DFT-r2SCAN predicts that Zr$_2$Ni$_2$AlSb [I$\bar{4}$2d] has a Pugh's ratio B/G of 1.63, a longitudinal elastic wave velocity (v$_l$) of 5.94 km s⁻¹, a shear wave velocity of 3.45 km s⁻¹, a mean acoustic wave velocity of 3.83 km s⁻¹, a Θ$_D$ of 434 K and a minimum lattice thermal conductivity of 1.0 W/(m K).